{"formula": "α-cristobalite SiO2(101) with a single-silanol density of 4.9 nm⁻²", "case": "band of the umbrella of CH3 bonded to Si (2 modes per cell) at the reacting site after the step O-H* + SiMe3(OEt) → O-SiMe2(OEt)* + CH4, 1.6 nm² surface cell", "xc": "rev-vdW-DF2", "remark": "such values missed their lab check in r2SCAN+rVV10; the product may have lower forms", "harmonic wavenumber (intensity-weighted mean) [cm-1]": 1250}